Crystal  Space group  Case  Method  Remark  Result
Zr2Ta3C4O  R-3m  -  DFT-r2SCAN  -  logarithmic average phonon frequency ω_log in r2SCAN 22.3 meV; λL (clean limit, r2SCAN) 46 nm; clean-limit coherence length (r2SCAN) 29 nm; superconducting gap variation over the Fermi surface (r2SCAN) 33 %; twice the first moment of the Eliashberg function α²F(ω) in r2SCAN 1298 meV²
Cs2Cu7Nb3Te12  Imm2  temperature: 300, bands: hse06, carriers: electrons, doping: 19  AMSET without the carriers' screening of phonons (r2SCAN's bands fitted to HSE06's, with spin-orbit coupling)  -  AMSET-calculated electron mobility μe at 300 K 8 cm2/V·s; AMSET electron mobility along the second-best axis at 300 K 8 cm2/V·s; Fröhlich scattering fraction for electrons in the impurity-free crystal at 300 K 98 %; intrinsic electron–polar-phonon scattering rate at 300 K 126.6 per ps; AMSET-calculated mobility at 300 K for an electron concentration of 10¹⁹ cm⁻³ 7 cm2/V·s; σ (AMSET, ne = 10¹⁹ cm⁻³, T = 300 K) 10 S/cm
YScTe2SeS  P-1  -  DFT-r2SCAN  -  calculated band gap Eg 0.64 eV
Mg3W2Mo3N10(01-12) surface  R3m  -  DFT-r2SCAN  may be polar  E_surf 2.81 J/m^2
Cd2AsI  I-42d  -  DFT-r2SCAN  -  E_compound − E_competing phases 0 meV per atom
Ti4Nb3C2N5  R-3m  -  DFT-r2SCAN  -  formation energy -1.44 eV/atom
AlIr5V6O24  Imm2  -  r2SCAN+U  -  volume 12.1 Å³ per atom
BaPt4Sn6P6  R-3  -  DFT-r2SCAN  -  net magnetic moment μ 0.00 μB/atom
Hf4Ta3Mo4Os  R3m  spin-orbit: if heavy  Eliashberg theory (on r2SCAN's linear response, with PBEsol's spin-orbit correction)  -  Tc from the isotropic Eliashberg equations using r2SCAN with any SOC correction applied 0.0 K; anisotropic Eliashberg Tc with the r2SCAN functional (incl. SOC correction, if any) 0.0 K; electron-phonon coupling strength from r²SCAN with any correction for spin-orbit interaction 0.24; logarithmic average phonon frequency ω_log in r2SCAN, including any spin-orbit correction 16.0 meV; Sommerfeld coefficient γ (r2SCAN, SOC-corrected where applicable) 15.56 mJ/(mol K²); λ × mean-squared phonon energy 82 meV²
CaLa4N4  I4/m  -  DFT-r2SCAN  the magnetic order is undecided  maximum local magnetic moment 0.05 μB; magnetisation μ0M 0.06 T; absolute value of the spin polarization at EF 4 %
La6Al16Sn16Sb21  P-3m1  -  DFT-r2SCAN  -  formation energy -0.41 eV/atom
MnNi4Al2Si  R-3m  (01-15) surface  DFT-r2SCAN  -  work function 4.37 eV
Zr2Al5Si  P21/m  -  DFT-r2SCAN  -  net magnetic moment μ 0.00 μB/atom
WSeS  P-6m2  -  HSE06+D3  -  formation energy -0.76 eV/atom
Li18ZnNi3Mn4(CO3)8F18  P-1  -  derived from harmonic phonons (r2SCAN, with PBEsol+U's Born charges)  -  CV per unit volume at 298 K (r²SCAN, harmonic) 3.26 MJ/(m³·K)
RuN3Cl2  C2/m  -  DD-r2SCANH with spin-orbit coupling  -  calculated band gap Eg 4.28 eV
Tb3ZrS6  Pnnm  -  DFT-r2SCAN  4f levels left out  calculated band gap Eg 0.00 eV
ScGaTi2NbSbO12  Cm  -  DFT-r2SCAN  -  bulk elastic modulus 196 GPa
Y2ThRu6  R-3m  -  r2SCAN, from the Fermi surface  -  mean plasma energy ħω_p 2.57 eV
Cr3Rh2O12  R-3  -  r2SCAN+U  -  volume 14.5 Å³ per atom
BiZrO4  P-1  -  DFT-r2SCAN  -  mass per unit volume 7.60 g/cm3; E_compound − E_competing phases 44 meV per atom; atomisation energy per atom 5.60 eV/atom
Sr3W2O9  C2/c  -  DFT-r2SCAN  -  net magnetic moment μ 0.00 μB/atom
FeGaF6  R-3  temperature: 300  r2SCAN+U  -  Γ_4ph/Γ_total of heat-carrying phonons at 300 K (r2SCAN+U, BTE) 9.0 %; mean free path at which the normalized cumulative κph reaches 0.5 at 300 K in r²SCAN+U BTE calculations 19.8 nm
SbB3O6  C2  -  DFT-r2SCAN  -  bulk elastic modulus 59 GPa